{"formula": "fluorine atom adsorbed on the Al termination of NiAl(100)", "case": "1.5 F/nm², most stable site", "xc": "BEEF-vdW on rescaled rev-vdW-DF2 geometries", "remark": "the same calculation in rev-vdW-DF2 missed its lab check on pure metals; the clean slab may be magnetic", "adsorption energy (F taken from gaseous HF minus ½ H2, negative if exothermic) [eV]": -2.29}
{"formula": "clean InN(000-1) 2x2, In adatom model", "case": "reaction GaH(g) → GaH* (adsorption of a growth species), 1.30 nm² supercell", "xc": "rev-vdW-DF2//r²SCAN+rVV10", "remark": "not checked against measurements; a bond of the slab itself opens", "adsorption energy (negative if bound) [eV]": -3.67}
{"formula": "atomic Cl on the Ru(10-10) surface", "case": "1.4 Cl atoms/nm², most stable site", "xc": "RPBE on rescaled rev-vdW-DF2 geometries", "remark": "the same calculation in rev-vdW-DF2 missed its lab check on pure metals", "adsorption energy (Cl taken from gaseous HCl minus ½ H2, negative if exothermic) [eV]": -1.26}
{"formula": "atomic B on the ferromagnetic Ni(111) surface", "case": "2.1 B atoms/nm², most stable site", "xc": "BEEF-vdW on rescaled rev-vdW-DF2 geometries", "remark": "the same calculation in rev-vdW-DF2 missed its lab check on pure metals", "adsorption energy (B taken from gaseous BH3 minus 3/2 H2, negative if exothermic) [eV]": -0.25}
{"formula": "one He atom on free-standing monolayer 1H-MoS2 with a vacancy of one Mo and all its six S neighbours", "xc": "r²SCAN+rVV10", "remark": "r2SCAN+rVV10 missed its lab check on the few such cases measured", "adsorption energy (in its physisorption well, negative if bound) [eV]": -0.016}
{"formula": "bare (111)B face of InAs reconstructed with 2×2 periodicity", "case": "reaction P2(g) → P2* (adsorption of a growth species), 1.92 nm² supercell", "xc": "rev-vdW-DF2//r²SCAN+rVV10", "remark": "not checked against measurements; a bond of the slab itself opens", "adsorption energy (negative if bound) [eV]": -0.58}